Relaxed structures from a DFT study of Ge on C's site next to N on C's site in C (Fd-3m)

They can include metastable forms, forms that only their symmetry keeps from distorting, and reference structures, such as a clean host or a free molecule. Many lattices were held, and may come from another functional. Learned potentials proposed many of the starting structures, and made any amorphous part.

A supercell with the defect (214 C, 1 Ge and 1 N atoms, charge +1), relaxed in r2SCAN:
216
Lattice="0 0 10.6793 0 -10.6793 0 10.6793 0 0" pbc="T T T"
C 4.15 -6.803 0.316
C 2.097 -4.75 0.317
C 0.441 -10.237 0.444
C 4.007 -10.239 0.442
C 7.572 -10.242 0.444
C 2.227 -8.465 0.446
C 5.818 -8.487 0.443
C 9.342 -8.458 0.444
C 0.435 -6.673 0.446
C 7.571 -6.678 0.441
C 5.795 -4.903 0.445
C 9.34 -4.892 0.442
C 0.413 -3.082 0.443
C 3.997 -3.105 0.445
C 7.568 -3.111 0.444
C 2.221 -1.329 0.441
C 5.788 -1.332 0.444
C 9.337 -1.328 0.444
C 3.115 -9.352 1.335
C 6.69 -9.36 1.332
C 10.221 -9.358 1.337
C 4.94 -7.61 1.317
C 8.455 -7.567 1.335
Ge 3.097 -5.803 1.317
C 6.685 -5.785 1.334
C 10.227 -5.784 1.335
C 1.29 -3.96 1.317
C 4.939 -3.96 1.345
C 8.455 -4.002 1.334
C 3.114 -2.215 1.334
C 6.687 -2.212 1.334
C 10.218 -2.209 1.332
C 1.333 -0.444 1.335
C 4.897 -0.444 1.334
C 8.454 -0.446 1.334
C 1.296 -7.603 1.352
C 2.223 -10.239 2.227
C 5.789 -10.238 2.225
C 9.338 -10.241 2.225
C 0.417 -8.483 2.227
C 4.005 -8.468 2.225
C 7.567 -8.458 2.224
C 5.795 -6.674 2.216
C 9.34 -6.677 2.227
C 0.432 -4.894 2.225
C 7.571 -4.893 2.226
C 2.226 -3.105 2.216
C 5.81 -3.089 2.229
C 9.341 -3.11 2.225
C 0.442 -1.333 2.224
C 4.007 -1.329 2.226
C 7.569 -1.33 2.225
C 2.097 -6.802 2.37
N 4.13 -4.769 2.35
C 1.329 -9.357 3.122
C 4.896 -9.349 3.116
C 8.452 -9.347 3.117
C 6.677 -7.565 3.119
C 10.221 -7.571 3.122
C 8.455 -5.785 3.117
C 6.688 -4 3.119
C 10.23 -4.003 3.116
C 1.334 -2.222 3.119
C 4.899 -2.212 3.119
C 8.455 -2.222 3.116
C 3.114 -0.444 3.117
C 6.677 -0.444 3.116
C 10.232 -0.447 3.117
C 3.097 -7.61 3.16
C 1.29 -5.802 3.159
C 4.939 -5.775 3.159
C 3.125 -3.96 3.159
C 0.441 -10.24 4.009
C 4.005 -10.238 4.009
C 7.564 -10.235 4.006
C 2.223 -8.487 4.037
C 5.785 -8.455 4.004
C 9.339 -8.459 4.009
C 0.413 -6.676 4.037
C 3.997 -6.674 4.014
C 7.568 -6.675 4.008
C 2.226 -4.903 4.014
C 5.81 -4.89 4.03
C 9.341 -4.894 4.009
C 0.444 -3.115 4.004
C 4.01 -3.089 4.03
C 7.57 -3.111 4.008
C 2.224 -1.332 4.008
C 5.789 -1.33 4.009
C 9.344 -1.335 4.006
C 3.112 -9.36 4.91
C 6.675 -9.345 4.895
C 10.232 -9.347 4.897
C 1.327 -7.572 4.909
C 4.899 -7.565 4.897
C 8.453 -7.567 4.898
C 3.114 -5.785 4.905
C 6.687 -5.785 4.907
C 10.219 -5.787 4.91
C 1.334 -4 4.897
C 4.899 -4 4.908
C 8.455 -4.003 4.897
C 3.114 -2.212 4.907
C 6.677 -2.223 4.897
C 10.234 -2.224 4.895
C 1.332 -0.447 4.898
C 4.897 -0.444 4.897
C 8.454 -0.445 4.896
C 2.225 -10.242 5.791
C 5.786 -10.235 5.784
C 9.344 -10.235 5.785
C 0.441 -8.459 5.791
C 4.004 -8.458 5.786
C 7.565 -8.456 5.784
C 2.222 -6.678 5.79
C 5.788 -6.675 5.787
C 9.338 -6.675 5.791
C 0.442 -4.895 5.786
C 4.007 -4.893 5.79
C 7.569 -4.894 5.789
C 2.224 -3.111 5.787
C 5.789 -3.111 5.789
C 9.344 -3.114 5.784
C 0.443 -1.335 5.784
C 4.006 -1.33 5.789
C 7.566 -1.334 5.785
C 1.333 -9.347 6.677
C 4.897 -9.347 6.672
C 8.455 -9.345 6.675
C 3.115 -7.567 6.675
C 6.678 -7.567 6.673
C 10.231 -7.567 6.677
C 1.333 -5.784 6.675
C 4.897 -5.785 6.675
C 8.454 -5.785 6.673
C 3.114 -4.002 6.675
C 6.677 -4.003 6.675
C 10.232 -4.002 6.672
C 1.332 -2.221 6.673
C 4.897 -2.223 6.675
C 8.454 -2.224 6.674
C 3.114 -0.446 6.674
C 6.676 -0.445 6.674
C 10.233 -0.445 6.675
C 0.444 -10.234 7.565
C 4.005 -10.241 7.557
C 7.566 -10.236 7.563
C 2.225 -8.458 7.562
C 5.789 -8.459 7.558
C 9.345 -8.456 7.565
C 0.441 -6.675 7.562
C 4.007 -6.677 7.56
C 7.572 -6.675 7.557
C 2.223 -4.892 7.56
C 5.789 -4.894 7.561
C 9.338 -4.894 7.557
C 0.441 -3.111 7.558
C 4.005 -3.11 7.561
C 7.564 -3.114 7.564
C 2.225 -1.328 7.557
C 5.786 -1.335 7.564
C 9.343 -1.334 7.563
C 3.117 -9.358 8.44
C 4.902 -7.571 8.441
C 3.115 -5.784 8.446
C 6.69 -5.787 8.438
C 10.221 -5.782 8.44
C 1.329 -3.997 8.441
C 4.896 -4.003 8.45
C 3.112 -2.209 8.438
C 6.677 -9.347 8.452
C 10.234 -9.344 8.454
C 1.334 -7.565 8.452
C 8.457 -7.567 8.451
C 8.452 -4.002 8.452
C 6.675 -2.224 8.453
C 10.232 -2.222 8.452
C 1.333 -0.442 8.451
C 4.897 -0.447 8.452
C 8.455 -0.445 8.453
C 2.225 -10.237 9.34
C 5.789 -10.24 9.34
C 9.345 -10.234 9.343
C 0.446 -8.454 9.344
C 4.008 -8.483 9.316
C 7.571 -8.459 9.339
C 2.227 -6.673 9.334
C 5.818 -6.677 9.312
C 9.342 -6.675 9.34
C 0.417 -4.892 9.316
C 4.005 -4.894 9.331
C 7.567 -4.896 9.341
C 2.223 -3.082 9.312
C 5.785 -3.115 9.343
C 9.339 -3.111 9.34
C 0.441 -1.328 9.339
C 4.004 -1.333 9.341
C 7.565 -1.335 9.342
C 4.902 -9.357 10.228
C 1.334 -9.347 10.233
C 8.457 -9.347 10.232
C 3.133 -7.603 10.195
C 6.689 -7.572 10.226
C 10.232 -7.565 10.233
C 1.296 -5.767 10.195
C 4.94 -5.802 10.189
C 8.455 -5.784 10.232
C 3.097 -3.96 10.189
C 6.677 -4 10.234
C 10.221 -3.997 10.228
C 1.327 -2.21 10.227
C 4.899 -2.222 10.234
C 8.453 -2.221 10.231
C 3.115 -0.444 10.232
C 6.678 -0.447 10.231
C 10.231 -0.442 10.232
